First-principles data

With ωB97X-D3(BJ), we obtain for gaseous InMe2(iBu)⁺ (doublet, cation of: isobutyldimethylindium) a Hirshfeld charge on the In atom of 0.73 e, a Hirshfeld charge on each methyl ligand of -0.04 e, a Hirshfeld charge on the isobutyl ligand of 0.34 e, a Hirshfeld spin population on the In atom of 0.14, a Hirshfeld spin population on each methyl ligand of 0.04 and a Hirshfeld spin population on the isobutyl ligand of 0.77. Calculations on gaseous InMe(AsH3)⁻ (doublet, anion of: (arsine)(methyl)indium) with ωB97X-D3(BJ) (remark: more diffuse functions might bind the anion more) yield a Hirshfeld charge on the In atom of -0.47 e, a Hirshfeld charge on the methyl ligand of -0.43 e, a Hirshfeld charge on the arsine ligand of -0.10 e, a Hirshfeld spin population on the In atom of 0.74, a Hirshfeld spin population on the methyl ligand of 0.06 and a Hirshfeld spin population on the arsine ligand of 0.20. Calculations on gaseous InH2(OEt) (name: ethoxodihydridoindium) with ωB97X-D3(BJ) yield a Hirshfeld charge on the In atom of 0.57 e, a least positive Hirshfeld charge on one lone H on the central In of -0.13 e, a most positive Hirshfeld charge on one lone H on the central In of -0.12 e and a Hirshfeld charge on the ethoxo ligand of -0.32 e. Calculations on gaseous InMe2(CF3)⁺ (doublet, cation of: dimethyl(trifluoromethyl)indium) with ωB97X-D3(BJ) yield a Hirshfeld charge on the In atom of 0.81 e, a Hirshfeld charge on each methyl ligand of 0.00 e, a Hirshfeld charge on the trifluoromethyl ligand of 0.18 e, a Hirshfeld spin population on the In atom of 0.09, a Hirshfeld spin population on each methyl ligand of 0.02 and a Hirshfeld spin population on the trifluoromethyl ligand of 0.87.